First-principles data

compound; symmetry; system; method; remark; net p-electron spin within the atom's projector augmented-wave sphere [electrons]
HfO2; Pca21; Ta on Hf's site next to Y on Hf's site, charge +1, spin 1/2, about C1 symmetry, nucleus: O with 3 Hf at 2.09 to 2.17 Å and 1 Y at 3.04 Å, 2.7 Å from the atom with the most spin; HSE06; the electron may be partly the host's own; 0.042
α-aluminium oxide; -; zirconium-carbon pair (Zr_Al–C_Al), charge -1, spin 1/2, about C1 symmetry, nucleus: O with 3 Al at 1.76 to 1.84 Å, 2.49 Å from the atom with the most spin; HSE06; this charge is never the stable one; 0.033
beta-trisilicon tetranitride; -; osmium on the silicon site (Os_Si), charge -1, spin 1/2, about Cs symmetry, nucleus: N with 2 Si at 1.67 Å and 1 Os at 1.89 Å, 1.89 Å from the atom with the most spin; HSE06; -; 0.014
alpha-quartz silicon dioxide; P3_221; oxygen-sulfur pair (O_i–S_O), charge +1, spin 1/2, about C1 symmetry, nucleus: O with 2 Si at 1.62 Å, 3.07 Å from the atom with the most spin; HSE06; -; 0.014
wurtzite aluminium nitride; -; palladium on the aluminum site (Pd_Al), charge -2, spin 1/2, about Cs symmetry, nucleus: N with 3 Al at 1.82 Å and 1 Pd at 2.15 Å, 2.15 Å from the atom with the most spin; HSE06; -; 0.064